## RuRe (10-10) [P-3m1], t_film = 4.8 Å
GGA-PBEsol results
work function Φ: 4.98 eV

## rutile tin dioxide (100) [P42/mnm], t_film = 4.8 Å
GGA-PBE results
avg. NN distance rNN: 2.026 Å
z_max − z_min of the slab's atomic positions: 4.513 Å
min. internuclear distance: 2.020 Å

## ZrHfS4 [C2/m], two-dimensional (2D) nanosheet, 2 monolayers
r2SCAN+D3(BJ) results
avg. NN distance rNN: 2.543 Å
geometric thickness (center to center of the outermost atoms): 8.779 Å
mean interlayer spacing ⟨d⟩: 5.882 Å

## Ga3LiNa2S3Se3 (10-10) [P31m], t_film = 5.6 Å
GGA-PBE results
remark: doubtful: the cells may differ in a second way, such as a distortion that only some of them made, so their differences needn't come from the stated change
EA: 3.21 eV

## NbSTe [R3m]
rev-vdW-DF2 results
DOS within ~0.2 eV of EF: 1.058 states/eV per atom
Fermi-surface average of vF: 1.925 10⁵ m/s

## AlInPAs [Pm], Sn on the As site (Sn_As) (site 2 of 3), 1/6 substitution
DFT-LDA results
remark: doubtful: it includes the strain energy of another functional's geometry
substitutional energy: 1.84 eV

## CsKH6SnO6 [R3]
MACE-MPA-0 (machine-learned potential) results
formation energy per atom: -1.48 eV/atom

## wurtzite AlN [P63mc], (10-10) surface, 13.5 Å film
HSE06@PBE results
calculated Eg: 4.03 eV
measured: bulk AlN (wurtzite, P63mc): band gap 6.2 eV (298 K)

## Al2Ga3P5 (11-20) [R3m], t_film = 3.9 Å
PBE+D3 results
remark: doubtful: it includes the strain energy of another functional's geometry
surface energy per unit area: 0.83 J/m2

## Al2GaPAs2 (11-20) [P3m1], t_film = 5.9 Å
HSE06@PBE results
calculated direct gap Eg,dir: 1.118 eV

## MgPt2Al [P21]
r2SCAN+rVV10 results
DOS within ~0.2 eV of EF: 0.387 states/eV per atom

## Au2Th [P6/mmm]
GGA-PBEsol results
DOS within ~0.4 eV of EF: 0.663 states/eV per atom

## Zr3Hf (11-20) [P-6m2], t_film = 7.9 Å
r²SCAN results
work function Φ: 3.09 eV

## Ni3PtSi4 [Pm], Pd on the Ni site (Pd_Ni) (site 3 of 3), 16.7% Pd-doped
GGA-PBE results
cell parameter a: 5.344 Å
b-axis length: 3.439 Å
cell length c: 5.840 Å
doped-site bond distance d_avg, averaged over the 10 nearest neighbours: 2.618 Å
change in average atomic volume: 2.891 %

## Al2In5P7 [Cm], Si on the Al site (Si_Al) (site 1 of 2), 1/6 substitution
GGA-PBEsol results
calculated energy gap between occupied and unoccupied states: 0.000 eV

## Cd5Hg3SSeTe6 [P1]
Stillinger-Weber (force field) results
GH: 19.68 GPa
Young's modulus (Voigt–Reuss–Hill average): 51.57 GPa
frequency of the highest optical mode at Γ in the computed cell: 332.5 1/cm
mixing enthalpy with respect to Pmm2 Cd8SSeTe6 and Pmm2 Hg8SSeTe6: -3.818 meV per atom
Voigt-Reuss-Hill Poisson ratio ν_VRH: 0.310
longitudinal wave speed cL in a polycrystal: 3.280 km/s

## CdNiPt2 [C2/m]
PET-OMat-S (machine-learned potential) results
GH: 49.92 GPa
Young's modulus (Voigt–Reuss–Hill average): 136.6 GPa
Voigt-Reuss-Hill Poisson ratio ν_VRH: 0.368
longitudinal wave speed cL in a polycrystal: 3.978 km/s
polycrystalline transverse sound velocity: 1.817 km/s
Debye temperature from elastic constants: 245.0 K

## NiHfSi2 (100) [Pmn21], t_film = 7.7 Å
GGA-PBEsol results
work function Φ: 4.07 eV

## GeSiO4 [P21/c], (001) surface, 4.7 Å film
r²SCAN results
EA: 3.77 eV

## 2H-molybdenum ditelluride, two-dimensional (2D) nanosheet, 2 monolayers
vdW-DF-cx results
valence band maximum below the vacuum level: 4.82 eV
measured: MoTe2 (P63/mmc): ionisation energy 4.9 eV ((0001) face, photoemission)

## Cr2Cl3Br3 [R3]
rev-vdW-DF2 results
lowest Γ-point phonon frequency excluding acoustic modes (imaginary reported as negative): 83.50 1/cm

## MoWTeSe3 [P1], As on the Se site (As_Se) (site 3 of 6), 1/12 substitution
r2SCAN+rVV10 results
cell parameter a: 3.376 Å
b-axis length: 5.832 Å
cell length c: 13.67 Å
doped-site bond distance d_avg, averaged over the 3 nearest neighbours: 2.506 Å
change in average atomic volume: -0.828 %

## Ta2GaAlSr4O12 [P4/m]
SevenNet-l3i5 (machine-learned potential) results
formation energy per atom: -2.88 eV/atom

## In3PAs2 [P3m1], (11-20) surface, 8.5 Å film
GGA-PBEsol results
surface energy per unit area: 0.57 J/m2